Simulation summary

DFT-PBE gives Zr$_{2}$VN$_{3}$ (space group P$\bar{6}$m2) an E$_{form}$ of -1.2 eV/atom. revTPSS gives LiLaBi$_{2}$O$_{7}$ (space group I$\bar{4}$m2) (remark: doubtful) an average DOS within approximately ±0.4 eV of the Fermi level of 0.090 states/eV per atom. DFT-PBE gives ordered MgS$_{0.5}$Te$_{0.5}$ (space group P3m1) a ρ of 3.052 g/cm^3, a mean NN distance of 2.555 Å, a length of lattice vector a of 4.317 Å, a length of lattice vector c of 7.019 Å and a mean distance between the magnesium site and the 4 closest atoms of 2.649 Å. r²SCAN+rVV10 predicts that 33R-silicon carbide (remark: doubtful: it includes the strain energy of another functional's geometry) has an E$_{form}$ of -0.4 eV/atom. Experiment gives SiC (3C, F-43m) a formation enthalpy of -62.7 kJ/mol, or -0.325 eV/atom (298 K). DFT-PBEsol gives InSc2AlN4 (space group P-4m2) (-0.75% biaxial strain in the (001) plane) a CBM effective mass of 0.31 m_e. PET-MAD-S 1.6 (machine-learned potential) gives YSc$_{2}$AlN$_{4}$ (space group C2) (under biaxial strain of +0.75% in the (100) plane) an atomic volume of 12 Å³ per atom. DFT-PBEsol predicts that Hg$_{6}$TeS$_{2}$Se$_{3}$ (space group C2) has an atomic volume of 29 Å³ per atom. PET-OMat-S (machine-learned potential) gives NbTi3O8 (space group Immm) (remark: without LO-TO splitting) a maximum zone-center phonon frequency (no LO-TO splitting) of 683 cm-1. RPBE predicts that Na$_{3}$AgS$_{2}$ (space group Ibam) ((001) in-plane biaxial strain of +1%, no out-of-plane cell relaxation) has a CBM effective mass of 0.37 m_e. GLLB-SC predicts that AlBN$_{2}$ (space group P3m1) (under biaxial strain of -2% in the (0001) plane) has a hole eff. mass (directional harmonic avg.) of 0.777 m_e. DFT-PBEsol predicts that cubic niobium nitride (remark: without LO-TO splitting) has a maximum zone-center phonon frequency (no LO-TO splitting) of 408 cm-1. r²SCAN+SOC predicts that PbSnS$_{2}$ (space group R$\bar{3}$m) has an atomic volume of 25 Å³ per atom. DFT (LDA) gives ordered Mg$_{0.5}$Zn$_{0.5}$Se (space group R$\bar{3}$m) (P = 0.5 GPa) (remark: doubtful; without LO-TO splitting) a maximum zone-center phonon frequency (no LO-TO splitting) of 284 cm-1. DFT-PBEsol gives L21 TiRu$_{2}$Al an E$_{form}$ of -0.7 eV/atom. DFT-PBE predicts that a two-dimensional crystal of GeSb$_{2}$Se$_{2}$Te$_{2}$ (remark: doubtful) has an E$_{vac}$ − E$_{VBM}$ of 5.1 eV. PET-OMat-S (machine-learned potential) gives Zr$_{2}$MoRu$_{3}$Si$_{3}$ (space group Amm2) (-2% uniaxial strain parallel to [100]) an atomic volume of 15 Å³ per atom.